DFT results

β-Si3N4(0001) with 6.0 NH2 and 6.0 NH per nm², surface N atom (bonded to 2 Si, and to Si of the adsorbate; 1.4 Å below the adsorbate-free surface's top heavy atom) beside the adsorbed product of the step N-H* + N-SiHCl2* → (N)2SiHCl* + HCl (earlier: SiHCl3 binds at N-H and loses Cl as HCl), coverage 0.67 per nm² | r2SCAN+rVV10 (remark: the product may have lower forms) | shortest N–Si bond length 1.75 Å | longest N–Si bond length 1.76 Å | N–Si bond length to the adsorbate 1.74 Å